Simulation summary

Crystal & Symmetry & Theory & Remark & Formation energy [eV/atom] \\
\hline
ZrIr$_2$Pd & P4/mmm & r2SCAN+rVV10 & - & -0.73 \\
RhIn2 & Cmc21 & WC & doubtful: it includes the strain energy of another functional's geometry & -0.29 \\